Computed values

Within r2SCAN+rVV10, the reaction N-H* + B(OiPr)3 → N-B(OiPr)2* + iPrOH (first ligand exchange) on β-Si3N4(0001) with 6.0 NH2 and 6.0 NH per nm² (1.50 nm² cell) (remark: this method missed its lab check on barriers; a higher saddle may lie on the way) is found to have a barrier height ΔE‡ referenced to the adsorbed reactant state of 1.42 eV, an E$_{TS}$ relative to the separated reactants of 0.62 eV, an E(TS) − E(adsorbed products) of 1.16 eV and an overall ΔE‡ including the desorption step (greatest rise from any state to any that follows it) of 1.42 eV. Within PBEsol ΔSCF on r2SCAN+rVV10 geometries, an N atom (in NH; bonded to H, and to C and Si of the surface; accepting an H bond from O, donating an H bond to O) of reacted NH (turned into CH4N (with CH3 from the slab, on Si)) on α-cristobalite SiO$_{2}$(101) with OSiMe3 and OH coverages of 2.4 and 2.4 nm⁻² (coverage 0.61 per nm²) (remark: not checked against measurements; one of several forms of this termination; other products may be lower) is found to have an E$_{B}$(N 1s) − E$_{B}$(N 1s of N bonded to 3 H in gas-phase NH$_{3}$) of -1.93 eV.